DFT results

| Compound | Case | Functional | Remark | Result |
|---|---|---|---|---|
| gas-phase reaction Al(C2H5)2I → Al(C2H5)I + C2H5 | - | ωB97M(2)//PBE0-D3(BJ) | not checked against measurements | enthalpy change for the reaction at 298 K 322.5 kJ/mol |
| gas-phase ligand exchange between SiF₄ and Al(C₂H₅)₃ to form SiF₃CH₂CH₃ and Al(C₂H₅)₂F | - | PBE0-D3(BJ)//ωB97X-D3(BJ) | not checked against measurements | molar reaction enthalpy ΔrH at T = 298 K -76.8 kJ/mol |
| the gas-phase reaction Ge2H6 → GeH2 + GeH4 | - | r2SCAN-D4//PBE0-D3(BJ) | not checked against measurements | ΔH(298 K) of reaction 193.3 kJ/mol |
| the gas-phase reaction HfCpCl3 + C6H5OH → Hf(OC6H5)CpCl2 + HCl | second reactant: a molecular model of a phenolic hydroxyl; surface modeled: an oxidised carbon mask, or a resist | r2SCAN-D4//ωB97X-D3(BJ) | not checked against measurements | molar reaction enthalpy ΔrH at T = 298 K 9.8 kJ/mol |
| gas-phase reaction Al(C2H5)2(dmap) → AlH(C2H5)(dmap) + C2H4 | dmap: 1-dimethylamino-2-propoxide | ωB97M(2)//PBE0-D3(BJ) | the same calculation in ωB97M-V missed its lab check | enthalpy change for the reaction at 298 K 118.3 kJ/mol |
| the gas-phase reaction SiI3N(C(CH3)(NCH3))(CH3) → CH3NC(CH3)NCH2 + SiHI3 | - | r2SCAN+rVV10//PBE0-D3(BJ) | not checked against measurements | enthalpy change for the reaction at 298 K 221.5 kJ/mol |
| gas-phase ligand exchange between HfCl₄ and SiH(CH₃)₃ to form HfHCl₃ and SiCl(CH₃)₃ | - | ωB97M-V//ωB97X-D3(BJ) | not checked against measurements | molar reaction enthalpy ΔrH at T = 298 K 79.0 kJ/mol; Gibbs free energy of reaction at 100 °C and 1 bar 74.1 kJ/mol; Gibbs free energy of reaction at 200 °C and 1 bar 72.5 kJ/mol; Gibbs free energy of reaction at 300 °C and 1 bar 70.8 kJ/mol; Gibbs free energy of reaction at 400 °C and 1 bar 68.9 kJ/mol |
| gas-phase HI activation by RhCl(CO) through oxidative addition to yield RhHClI(CO) | - | PBE0-D3(BJ)//ωB97X-D3(BJ) | the same calculation in ωB97M-V missed its lab check on transition metals' reaction enthalpies | molar reaction enthalpy ΔrH at T = 298 K -138.2 kJ/mol |
| gas-phase reaction SeH(NMe2) → SeH2 + MeN=CH2 | - | CCSD(T)//PBE0-D3(BJ) | not checked against measurements | ΔH(298 K) of reaction 17.1 kJ/mol |
| gas-phase ligand exchange between IrF₆ and SiH(CH₃)₃ to form IrHF₅ and SiF(CH₃)₃ | - | ωB97M-V//ωB97X-D3(BJ) | not checked against measurements; strong spin-orbit coupling is left out | molar reaction enthalpy ΔrH at T = 298 K -172.0 kJ/mol; Gibbs free energy of reaction at 100 °C and 1 bar -184.1 kJ/mol; Gibbs free energy of reaction at 200 °C and 1 bar -186.9 kJ/mol; Gibbs free energy of reaction at 300 °C and 1 bar -189.7 kJ/mol; Gibbs free energy of reaction at 400 °C and 1 bar -192.4 kJ/mol |
| gas-phase reaction Al(N(CH3)2)2Cl → AlH(N(CH3)2)Cl + CH3NCH2 | - | optB88-vdW//PBE0-D3(BJ) | not checked against measurements | enthalpy change for the reaction at 298 K 152.6 kJ/mol |
| WO₂Cl₂ + HI → WO₂ClI + HCl (gas-phase protonolysis) | - | CCSD(T)//ωB97X-D3(BJ) | the same calculation in ωB97M-V missed its lab check on transition metals' reaction enthalpies | molar reaction enthalpy ΔrH at T = 298 K -0.8 kJ/mol |
| the gas-phase abstraction MoF5 + CH3 → MoF4 + CH3F | - | ωB97M-V//ωB97X-D3(BJ) | this method missed its lab check on transition metals' reaction enthalpies | molar reaction enthalpy ΔrH at T = 298 K -84.2 kJ/mol; Gibbs free energy of reaction at 100 °C and 1 bar -86.8 kJ/mol; Gibbs free energy of reaction at 200 °C and 1 bar -86.8 kJ/mol; Gibbs free energy of reaction at 300 °C and 1 bar -86.5 kJ/mol; Gibbs free energy of reaction at 400 °C and 1 bar -85.8 kJ/mol |
| Al(CH₃)₃ + CH₃OH → Al(CH₃O)(CH₃)₂ + CH₄ (gas-phase protonolysis) | - | CCSD(T)//ωB97X-D3(BJ) | - | molar reaction enthalpy ΔrH at T = 298 K -147.7 kJ/mol |
| the gas-phase silylation SiH3N(CH3)2 + SiHCl3 → SiH3SiCl3 + HN(CH3)2 | - | CCSD(T)//ωB97X-D3(BJ) | not checked against measurements | molar reaction enthalpy ΔrH at T = 298 K 48.4 kJ/mol |
| gas-phase reaction Al(Me-amd)I2 → AlI2 + Me-amd | Me-amd: N,N'-dimethylacetamidinate | ωB97M(2)//PBE0-D3(BJ) | not checked against measurements | enthalpy change for the reaction at 298 K 506.8 kJ/mol |
| the gas-phase reaction CH3N(CH3)CHCHN(CH3)CH3 → CH3N(CH3)CHCHNCH3 + CH3 | - | RPBE//PBE0-D3(BJ) | - | enthalpy change for the reaction at 298 K 186.6 kJ/mol |
| gas-phase reaction AlHBr2 → AlHBr + Br | - | ωB97M-V//PBE0-D3(BJ) | not checked against measurements | enthalpy change for the reaction at 298 K 418.4 kJ/mol |
| the gas-phase oxidative addition PtCl2(CO)2 + SiH2Cl2 → PtH(SiHCl2)Cl2(CO)2 | - | PBE0-D3(BJ)//ωB97X-D3(BJ) | the same calculation in ωB97M-V missed its lab check on transition metals' reaction enthalpies | molar reaction enthalpy ΔrH at T = 298 K 21.8 kJ/mol |
| gas-phase reaction InCl2(NEt2) → InHCl2 + EtN=CHMe | - | PBE0-D3(BJ) | not checked against measurements | ΔH(298 K) of reaction 82.0 kJ/mol; entropy of reaction, ΔS_rxn (T = 298 K, P = 1 bar) 174 J/(mol K) |
| gas-phase ligand exchange between BCl₃ and AlH₃ to form BHCl₂ and AlH₂Cl | - | PW6B95-D3(BJ)//ωB97X-D3(BJ) | not checked against measurements | molar reaction enthalpy ΔrH at T = 298 K -90.2 kJ/mol |
| gas-phase reaction PH2(NHMe) → PH + MeNH2 | - | ωB97M-V//PBE0-D3(BJ) | not checked against measurements | ΔH(298 K) of reaction 218.6 kJ/mol; reaction Gibbs free energy at 298 K and 1 bar 176 kJ/mol; reaction Gibbs free energy at 500 K and 1 bar 147 kJ/mol; reaction Gibbs free energy at 700 K and 1 bar 118 kJ/mol |
| the gas-phase reaction Ga(tBu)3 + H2O → Ga(tBu)2(OH) + isobutane | - | r2SCAN-D4//PBE0-D3(BJ) | not checked against measurements | ΔH(298 K) of reaction -117.1 kJ/mol |
| gas-phase reaction WH2Cp2 → WH2Cp + Cp | - | PBE0-D3(BJ) | not checked against measurements; a ground state's spin is unsure | enthalpy change for the reaction at 298 K 524.1 kJ/mol; ΔS_reaction (T = 298 K, P = 1 bar) 245 J/(mol K) |
| gas-phase ligand exchange between CoCl₂ and BH₃ to form CoHCl and BH₂Cl | - | ωB97M-V//ωB97X-D3(BJ) | not checked against measurements | molar reaction enthalpy ΔrH at T = 298 K 57.1 kJ/mol; Gibbs free energy of reaction at 100 °C and 1 bar 49.4 kJ/mol; Gibbs free energy of reaction at 200 °C and 1 bar 46.8 kJ/mol; Gibbs free energy of reaction at 300 °C and 1 bar 44.0 kJ/mol; Gibbs free energy of reaction at 400 °C and 1 bar 41.0 kJ/mol |
| the gas-phase reaction ZnH(OEt) → ZnH2 + MeCHO | - | r2SCAN-D4//PBE0-D3(BJ) | not checked against measurements | ΔH(298 K) of reaction 110.7 kJ/mol |
| gas-phase protolysis Cu(Me-amd) + N2H4 → Cu(NH2NH) + HMe-amd | HMe-amd: N,N'-dimethylacetamidine, Me-amd: N,N'-dimethylacetamidinate | CCSD(T)//ωB97X-D3(BJ) | the same calculation in ωB97M-V missed its lab check on transition metals' reaction enthalpies | molar reaction enthalpy ΔrH at T = 298 K 79.4 kJ/mol |
| the gas-phase reaction SiBr2 → SiBr + Br | - | PBE0-D3(BJ) | - | enthalpy change for the reaction at 298 K 358.7 kJ/mol; ΔS_reaction (T = 298 K, P = 1 bar) 117 J/(mol K) |
| gas-phase reaction AlH2(iPr-amd) → AlH2(CH3) + CH3CH(CH3)NC(CH3)NCHCH3 | iPr-amd: N,N'-diisopropylacetamidinate | RPBE//PBE0-D3(BJ) | the same calculation in ωB97M-V missed its lab check | enthalpy change for the reaction at 298 K 204.4 kJ/mol |
| gas-phase addition Ta((CH3)3CN)(N(CH3)2)3 + H2 → TaH((CH3)3CNH)(N(CH3)2)3 | - | ωB97M-V//ωB97X-D3(BJ) | not checked against measurements | molar reaction enthalpy ΔrH at T = 298 K 10.4 kJ/mol; Gibbs free energy of reaction at 100 °C and 1 bar 54.9 kJ/mol; Gibbs free energy of reaction at 200 °C and 1 bar 67.0 kJ/mol; Gibbs free energy of reaction at 300 °C and 1 bar 79.2 kJ/mol; Gibbs free energy of reaction at 400 °C and 1 bar 91.5 kJ/mol |
| gas-phase reaction GaH2(iBu) → GaH3 + Me2C=CH2 | - | r2SCAN-D4//PBE0-D3(BJ) | not checked against measurements | ΔH(298 K) of reaction 93.9 kJ/mol |
| gas-phase reaction Ge(OEt)2 → Ge(OH)(OEt) + C2H4 | - | CCSD(T)//PBE0-D3(BJ) | not checked against measurements | ΔH(298 K) of reaction 51.4 kJ/mol |